Computed values

## Tm<sub>3</sub>Bi<sub>13</sub>O<sub>24</sub> [R3, #146]
DFT-r2SCAN results
shear modulus: 33 GPa
Young's modulus: 82 GPa

## AuAs<sub>2</sub> [Pbcn, #60]
DFT-r2SCAN results
net magnetic moment: 0.00 μB per atom

## Ti<sub>2</sub>GeSe [Pmma, #51]
r2SCAN+rVV10 results
bulk modulus: 111 GPa

## CdSiN<sub>2</sub> [Pna2<sub>1</sub>, #33], Ag in an interstitial position
r2SCAN, against HSE06's band edges results
defect's deepest level, from the nearer band edge: 0.29 eV

## Mn<sub>8</sub>Sb<sub>16</sub>O<sub>33</sub> [P1, #1]
r2SCAN+U results
volume: 16.0 Å³ per atom

## Ni<sub>2</sub>FeAl [Fm-3m, #225]
DFT-r2SCAN results
formation energy: -0.35 eV per atom

## Ge<sub>3</sub>MoTe<sub>3</sub>O<sub>2</sub>F<sub>16</sub> [C2, #5]
r2SCAN+rVV10 results
formation energy: -2.27 eV per atom

## Ba3La9O15N [Pm]
DFT-HSE06 results
calculated least direct gap: 3.15 eV
calculated band gap with spin-orbit coupling: 2.98 eV